Fe2MnPt5 [I4/mmm] by GGA-PBEsol (remark: not the ground state) -> polycrystalline transverse sound velocity 2.413 km s⁻¹, Debye temperature derived from elastic moduli 332.9 K
B2 InRh by r²SCAN -> unit-cell edge length a 3.204 angstrom, ρ_calc 10.99 g/cm³, average nearest-neighbor distance 2.775 angstrom, shortest Rh–neighbor distance in the first coordination shell 2.775 angstrom, longest Rh–X distance (X = first-shell neighbor) 2.775 angstrom [expt.: a = 3.2 Å (CsCl type (B2))]
In6PAs4Sb [P3m1] by GGA-PBEsol -> lowest optical phonon frequency at Γ (imaginary shown as negative) 24.85 1/cm
Pb3S4Sn [Amm2], +0.8% equibiaxial strain in (001) by r2SCAN+rVV10 -> atomic volume 26 Å³/atom
aluminium oxide [Pnma] by r²SCAN (remark: doubtful: the cells may differ in a second way, such as a distortion that only some of them made, so their differences needn't come from the stated change) -> average ε∞ 2.786 [expt.: Al2O3 (phase not stated): electronic permittivity = 3.1 (from n squared)]
Ba2S4Sn [P21/m] by PET-OMat-S (machine-learned potential) -> largest normal-mode wavenumber at the simulation cell's Brillouin-zone center 352.3 1/cm
potassium diiodoaurate [P63/mmc] by rSCAN (remark: doubtful: it includes the strain energy of another functional's geometry) -> E_form -0.9 eV/atom
Cd6S4TeSe [Cm] by GGA-PBEsol -> directional harmonic mean hole mass ⟨1/mh*⟩⁻¹ 0.266 m₀, Voigt–Reuss–Hill shear modulus 16.15 GPa, polycrystalline Young's modulus (Hill) 44.17 GPa, largest normal-mode wavenumber at the simulation cell's Brillouin-zone center 285.8 1/cm, formation energy referenced to the Cmc21 phases of Cd3S2Se and Cd3S2Te 2.418 meV per atom, VRH Poisson's ratio 0.367